Computed values

Task: estimate the r²SCAN result for MgTi₂TaO₆ [R3, rhombohedral] (biaxially strained by +0.8% in the (0001) plane).
Answer: energy difference ΔE with respect to the unstrained lattice 1.018 meV atom⁻¹ and avg. in-plane stress (+ = tension) 2.335 GPa

Q: What does PBEsol give for IrCu₆ [C2/m, monoclinic]?
A: The formation energy from the elements is 0.07 eV per atom.

Q: What does LDA give for BaPbRuGe₂ [I4mm, tetragonal]?
A: The volume is 22.7 Å³/atom.

Q: What does r²SCAN give for K2SnSeTe [P21/m] (+2.25% uniaxial strain along [010])?
A: The volume is 39.9 Å³/atom.

Task: estimate the r²SCAN result for Hf₂TiO₅ [Cmc2₁, orthorhombic] (at 6 GPa).
Answer: largest single-site spin moment (m_max) 1.277 μ_B

Q: What does r²SCAN give for Na₃Mg₄Y [P4/mmm, tetragonal] (remark: without LO-TO splitting)?
A: The highest Γ-point phonon frequency is 196 cm-1.

Task: estimate the r²SCAN result for Cu3Ir4 [I4/mmm].
Answer: ρ_calc 17.16 g/cm3, average nearest-neighbour interatomic distance 2.606 Å, unit cell dimension a 2.714 Å, c-axis lattice parameter 25.22 Å and average of the 12 shortest interatomic distances from the Cu site 2.641 Å

Q: What does r²SCAN give for Pd₆AuCu₂Sn₃ [Pmmm, orthorhombic] (biaxially strained by -1.5% in the (010) plane)?
A: The wavenumber of the lowest-lying optical phonon at the Brillouin zone centre (negative if imaginary) is 55.26 cm-1.